DFT results

Formula  Space group  System  Method  Remark  Nominal tensile strain at the stress maximum [%]
SnO2  P42/mnm  rutile-type structure, in tension along [100], other stresses relaxed  RPBE  not checked against measurements; in r2SCAN an instability sets in before the peak  25